First-principles data

Compound	Space group	Case	Functional	Remark	Result	experiment
In3TeIS	#156	using the In3TeSeS cell parameters	DFT (PBEsol)	-	direction-averaged ωp 4.335 eV; basal-plane Drude plasma energy ħω_p 4.581 eV; Drude plasma energy ħω_p along the c axis 3.794 eV; orientationally averaged ρλ figure of merit 17.94 10⁻¹⁶ Ω m²; ab-plane ρ × λ 16.34 10⁻¹⁶ Ω m²; ρ0λ along c 22.30 10⁻¹⁶ Ω m²	-
Sc3Pd2Mg intermetallic	#123	using the Sc3Pd2Zn cell parameters	DFT (r2SCAN)	-	direction-averaged ωp 4.684 eV; basal-plane Drude plasma energy ħω_p 5.242 eV; Drude plasma energy ħω_p along the c axis 3.296 eV; orientationally averaged ρλ figure of merit 11.45 10⁻¹⁶ Ω m²; ab-plane ρ × λ 9.400 10⁻¹⁶ Ω m²; ρ0λ along c 20.28 10⁻¹⁶ Ω m²	-
NiGeSb	R-3m	-	DFT (PBEsol)	-	direction-averaged ωp 5.265 eV; basal-plane Drude plasma energy ħω_p 5.516 eV; Drude plasma energy ħω_p along the c axis 4.723 eV; orientationally averaged ρλ figure of merit 14.73 10⁻¹⁶ Ω m²; ab-plane ρ × λ 13.03 10⁻¹⁶ Ω m²; ρ0λ along c 19.92 10⁻¹⁶ Ω m²	-
Ni2AuAl intermetallic	#123	-	DFT (r2SCAN)	-	direction-averaged ωp 2.816 eV; basal-plane Drude plasma energy ħω_p 2.566 eV; Drude plasma energy ħω_p along the c axis 3.261 eV; orientationally averaged ρλ figure of merit 28.08 10⁻¹⁶ Ω m²; ab-plane ρ × λ 30.86 10⁻¹⁶ Ω m²; ρ0λ along c 23.80 10⁻¹⁶ Ω m²	-
rutile-type ruthenium(IV) oxide	-	+3.6% [110]/[001] shear strain	DFT (r2SCAN)	-	direction-averaged ωp 3.447 eV; orientationally averaged ρλ figure of merit 13.64 10⁻¹⁶ Ω m²; strain energy per atom 5.142 meV per atom; shear stress 4.405 GPa	unstrained RuO2 (P42/mnm): plasma energy = 5.22 eV (Drude term of Drude-Lorentz fit, bulk)
Hf4O	Pm-3m	-	DFT (PBEsol)	-	direction-averaged ωp 4.813 eV; orientationally averaged ρλ figure of merit 10.55 10⁻¹⁶ Ω m²; Poisson's ratio νH in the Hill approximation 0.260; longitudinal wave speed cL in a polycrystal 4.378 km s⁻¹; aggregate shear-wave velocity VS 2.494 km s⁻¹; Debye temperature from elastic constants 317.1 K	-
In5Ge (indium germanide)	#65	using the In5Sn cell parameters	DFT (PBEsol)	doubtful: a control may not isolate what it is meant to, or may not be quite as described	direction-averaged ωp 8.248 eV; orientationally averaged ρλ figure of merit 8.780 10⁻¹⁶ Ω m²	-
1T-nickel ditelluride	#164	-	DFT (PBEsol)	doubtful	direction-averaged ωp 5.357 eV; basal-plane Drude plasma energy ħω_p 5.458 eV	-
Be5Cu	F-43m	-	DFT (PBEsol)	-	direction-averaged ωp 6.106 eV; orientationally averaged ρλ figure of merit 11.84 10⁻¹⁶ Ω m²; Poisson's ratio νH in the Hill approximation 0.106; longitudinal wave speed cL in a polycrystal 9.522 km s⁻¹; aggregate shear-wave velocity VS 6.320 km s⁻¹; Debye temperature from elastic constants 1013 K	-
In3TePS	#156	-	DFT (PBEsol)	-	direction-averaged ωp 5.921 eV; basal-plane Drude plasma energy ħω_p 5.891 eV; Drude plasma energy ħω_p along the c axis 5.979 eV; orientationally averaged ρλ figure of merit 15.16 10⁻¹⁶ Ω m²; ab-plane ρ × λ 15.30 10⁻¹⁶ Ω m²; ρ0λ along c 14.89 10⁻¹⁶ Ω m²	-
ordered In0.5Ga0.5Te	#123	1.5 GPa	DFT (PBEsol)	-	direction-averaged ωp 6.265 eV; basal-plane Drude plasma energy ħω_p 6.200 eV; Drude plasma energy ħω_p along the c axis 6.393 eV; orientationally averaged ρλ figure of merit 12.74 10⁻¹⁶ Ω m²; ab-plane ρ × λ 12.96 10⁻¹⁶ Ω m²; ρ0λ along c 12.32 10⁻¹⁶ Ω m²	-
Hf3CO2	#139	-	DFT (PBEsol)	doubtful: two programs disagree under PBEsol	direction-averaged ωp 7.138 eV; Drude plasma energy ħω_p along the c axis 5.440 eV; orientationally averaged ρλ figure of merit 7.737 10⁻¹⁶ Ω m²; ab-plane ρ × λ 6.731 10⁻¹⁶ Ω m²; ρ0λ along c 11.04 10⁻¹⁶ Ω m²	-
ZrTa2NbSi2 (zirconium tantalum niobium silicide)	#8	-	DFT (r2SCAN)	doubtful	direction-averaged ωp 3.962 eV	-
Sr2Zn2GeSn	#187	-	DFT (PBEsol)	doubtful	direction-averaged ωp 1.806 eV; basal-plane Drude plasma energy ħω_p 2.098 eV; Drude plasma energy ħω_p along the c axis 0.992 eV	-
ZrTa2TiSi2	Cm	-	DFT (r2SCAN)	doubtful	direction-averaged ωp 3.870 eV	-
NbTa3Si2	Fmm2	-	DFT (r2SCAN)	doubtful	direction-averaged ωp 3.303 eV	-
TaSiAs	#129	-	DFT (PBEsol)	doubtful: the k-mesh, or the interpolation on it, may be too coarse	direction-averaged ωp 2.625 eV; basal-plane Drude plasma energy ħω_p 2.372 eV; Drude plasma energy ħω_p along the c axis 3.068 eV; orientationally averaged ρλ figure of merit 34.32 10⁻¹⁶ Ω m²; ab-plane ρ × λ 37.71 10⁻¹⁶ Ω m²; ρ0λ along c 29.09 10⁻¹⁶ Ω m²	-
LaCuAs2	R-3m	-	DFT (PBEsol)	-	direction-averaged ωp 4.749 eV; basal-plane Drude plasma energy ħω_p 5.364 eV; Drude plasma energy ħω_p along the c axis 3.183 eV; orientationally averaged ρλ figure of merit 14.44 10⁻¹⁶ Ω m²; ab-plane ρ × λ 11.50 10⁻¹⁶ Ω m²; ρ0λ along c 29.64 10⁻¹⁶ Ω m²	-
BaSrPt	I4mm	-	DFT (PBEsol)	doubtful: two programs disagree under PBEsol	direction-averaged ωp 2.530 eV; basal-plane Drude plasma energy ħω_p 2.532 eV; orientationally averaged ρλ figure of merit 29.84 10⁻¹⁶ Ω m²; ab-plane ρ × λ 28.30 10⁻¹⁶ Ω m²	-
Ti2GeN	#166	-	DFT (r2SCAN)	-	direction-averaged ωp 5.312 eV; basal-plane Drude plasma energy ħω_p 5.809 eV; Drude plasma energy ħω_p along the c axis 4.142 eV; orientationally averaged ρλ figure of merit 10.19 10⁻¹⁶ Ω m²; ab-plane ρ × λ 8.660 10⁻¹⁶ Ω m²; ρ0λ along c 15.75 10⁻¹⁶ Ω m²	-
ordered Zn0.75Cd0.25	#166	-	DFT (r2SCAN)	-	direction-averaged ωp 10.50 eV; basal-plane Drude plasma energy ħω_p 11.27 eV; Drude plasma energy ħω_p along the c axis 8.752 eV; orientationally averaged ρλ figure of merit 7.109 10⁻¹⁶ Ω m²; ab-plane ρ × λ 6.183 10⁻¹⁶ Ω m²; ρ0λ along c 10.15 10⁻¹⁶ Ω m²	-
CaPdAg4 intermetallic	#216	-	DFT (PBEsol)	-	direction-averaged ωp 5.193 eV; orientationally averaged ρλ figure of merit 15.37 10⁻¹⁶ Ω m²; Poisson's ratio νH in the Hill approximation 0.333; longitudinal wave speed cL in a polycrystal 4.075 km s⁻¹; aggregate shear-wave velocity VS 2.038 km s⁻¹; Debye temperature from elastic constants 256.9 K	-
Sr4ZnAl	P4/mmm	-	DFT (r2SCAN)	-	direction-averaged ωp 3.209 eV; basal-plane Drude plasma energy ħω_p 3.270 eV; Drude plasma energy ħω_p along the c axis 3.083 eV; orientationally averaged ρλ figure of merit 23.27 10⁻¹⁶ Ω m²; ab-plane ρ × λ 22.03 10⁻¹⁶ Ω m²; ρ0λ along c 26.21 10⁻¹⁶ Ω m²	-
ordered Hf0.5Zr0.5Zn	#123	-	DFT (PBEsol)	doubtful	direction-averaged ωp 2.043 eV; basal-plane Drude plasma energy ħω_p 2.051 eV; Drude plasma energy ħω_p along the c axis 2.027 eV; ρ0λ along c 52.43 10⁻¹⁶ Ω m²	-